DFT results

Pt3Al [I4/mcm], Pd substituting for Al, 12.5% Pd
functional: HSE12s
N(E) within ~0.4 eV of E_F: 0.569 states/eV per atom

ordered WS1.5Se0.5 [Pc, #7], neutral S_{W} (next to 4 S and 2 Se), 48-atom supercell, elemental reference states
functional: r2SCAN+D3(BJ)-ATM
defect formation energy: 5.76 eV

PtN2 [Pa-3], Na substituting for Pt, 1 in 8
functional: r²SCAN
substitutional energy: 2.03 eV

(010)-oriented Ag2AuGaF6 surface [C2/m, #12], 17.1 Å thick film
functional: HSE06
surface energy per unit area: 0.21 J m⁻²

NaBeP [P-6m2, #187]
functional: r²SCAN
remark: doubtful
directionally averaged hole effective mass (harmonic mean): 0.609 mₑ

CeRuSi3 [I4mm, #107], Pd_{Ru}, site fraction 1/5
functional: r²SCAN
N(E) within ~0.4 eV of E_F: 1.429 states/eV per atom

FeAl3Si2 [I4cm], neutral Fe vacancy, 24-atom cell
functional: r²SCAN
mean outward relaxation of the nearest neighbours around the defect: -0.013 Å
displacement d_max of the most displaced host atom: 0.319 Å

La2Pd5P2 [P4/mmm, #123]
functional: r²SCAN
lattice constant a: 4.248 Å
lattice constant c: 9.057 Å

Ag2TcBr6 [R-3, #148], atomically thin sheet, 1-layer
functional: HSE06
calculated energy band gap: 0.00 eV

AgCu5 [P4/mmm, #123], neutral Cu_{Ag}, calculated in a cell of 54 atoms
functional: r²SCAN
N(E) within ~0.4 eV of E_F: 0.282 states/eV per atom

CuMnSnSe4 [Imma, #74]
functional: PBEsol+DMFT
maximum PM-phase persistent d-shell moment: 3.587 μB
largest instantaneous d-shell magnetic moment: 3.766 μB

(010)-oriented Zr2CrN3 surface [Immm, #71], 6.7 Å thick film
functional: PBEsol+DMFT
calculated energy band gap: 0.00 eV

K2Mg2AsBi [P4mm, #99]
functional: r²SCAN
bulk modulus: 26 GPa

Co3NiP4 [Pm], Fe substituting for Co (site 1 of 3), 1 in 12
functional: HSE06
N(E) within ~0.4 eV of E_F: 0.308 states/eV per atom

(010)-oriented LaY5Sb6 surface [C2/m, #12], 13.1 Å thick film
functional: HSE06
calculated energy band gap: 0.00 eV

Sr3Cu3Zn8 [Immm, #71]
functional: r²SCAN
N(E) within ~0.4 eV of E_F: 0.426 states/eV per atom

(010)-oriented Pb3Zn2S5 surface [C2/m, #12], 8.2 Å thick film
functional: r2SCAN+rVV10
surface energy per unit area: 0.32 J m⁻²

Hf2Nb2CN3 [P2/m, #10], neutral V_{C}, 32-atom supercell, elemental reference states
functional: HSE06
remark: doubtful: it includes the strain energy of another functional's geometry
defect formation energy: 1.40 eV

Hf3Ti2C2N3 [R-3m], neutral N vacancy (next to 6 Hf), 40-atom cell
functional: r2SCAN+SOC
N(E) within ~0.4 eV of E_F: 0.294 states/eV per atom

TlCoBiCl6 [P312, #149], Br_{Cl}, site fraction 1/18
functional: r²SCAN
total spin moment per cell: 9 μB
highest spin magnetic moment among all atomic sites: 2.648 μB

La6ZnBi2 [P-62m]
functional: PET-OMat-S (machine-learned potential)
min. optical phonon freq. at Γ (imag. as negative): 35.49 1/cm

CaY2Ag6 [P6/mmm, #191]
functional: r²SCAN
E_form: -0.26 eV/atom

NiAs-type CoS [P63/mmc], (10-10) surface, 8.6 Å film
functional: r²SCAN
work function φ: 5.30 eV
observed: CoS (P63/mmc): work function 4.21 eV (powder, UPS)

(001)-oriented Sc2CrC2 surface [C2/m, #12], 16.5 Å thick film
functional: HSE03
N(E) within ~0.2 eV of E_F: 0.475 states/eV per atom

CaMo2O4 [Imma, #74], vanadium atom occupying a Mo lattice site, site fraction 1/8
functional: HSE06
remark: doubtful
calculated largest E_g near the Fermi energy: 1.721 eV
calculated highest occupied to lowest unoccupied eigenvalue gap: 1.721 eV

chalcopyrite copper aluminum diselenide, Zn_{Cu}, site fraction 1/10
functional: r2SCAN+D3(BJ)-ATM
calculated largest E_g near the Fermi energy: 1.433 eV
calculated highest occupied to lowest unoccupied eigenvalue gap: 0.000 eV
observed: undoped CuAlSe2 (I-42d): band gap 2.67 eV (direct)

SnGe3C2 [P3m1], (11-20) surface, 3.6 Å film
functional: GGA-PBEsol
E_vac − E_VBM: 4.75 eV

(010)-oriented CsK2Br3 surface [Immm, #71], 6.9 Å thick film
functional: PBEsol+D3(BJ)
remark: doubtful: it includes the strain energy of another functional's geometry
surface energy per unit area: 0.19 J m⁻²

MgLaZn2In [I-4m2, #119], neutral Zn_{Mg}, 25-atom supercell, elemental reference states
functional: r²SCAN
defect formation energy: 0.02 eV

MgZnSiO4 [P2/m, #10]
functional: GGA-PBEsol
bulk modulus: 147 GPa

Ti2PtSi2 [P4/mbm, #127]
functional: HSE12s
volume: 14.4 Å³/atom

Mn2PtCu [F222]
functional: vdW-DF
remark: not the ground state
net magnetization: 1.97 Bohr magnetons per atom